Task: estimate the vdW-DF2 result for HfF4 adsorbed on bare Ru(0001) (coverage 0.99 per nm², intact).
Answer: shortest interfacial Hf-Ru bond, adsorbate Hf to substrate Ru 2.76 Å